Compound  System  Functional  Remark  Result
SiO2 on Si0.75Ge0.25(110) strained to Si  model's only Si atom bonded to two O, one H and one Si in the Si0.75Ge0.25 in a stack  PBEsol on HSE06 geometries  atoms' shifts narrowly missed their lab check; one small model of the interface; the frozen core made Si's shifts 12% too large in test molecules  initial-state Si 2p binding-energy shift (relative to the mean line inside the Si0.75Ge0.25) 0.51 eV
Si(001)–HfSiO4 interface  model's only Si atom bonded to five O in the amorphous HfSiO4 in a stack  PBEsol on HSE06 geometries  atoms' shifts narrowly missed their lab check; one small model of the interface; the frozen core made Si's shifts 12% too large in test molecules; includes this model's interface dipole  initial-state Si 2p binding-energy shift (relative to the mean line inside the Si) 1.66 eV
nitrided SiO2 on the polar faces of 4H-SiC  model's only Si atom bonded to three N and one C in the 4H-SiC in a stack  PBEsol on HSE06 geometries  atoms' shifts narrowly missed their lab check; one small model of the interface; the frozen core made Si's shifts 12% too large in test molecules  initial-state Si 2p binding-energy shift (relative to the mean line inside the 4H-SiC) 1.24 eV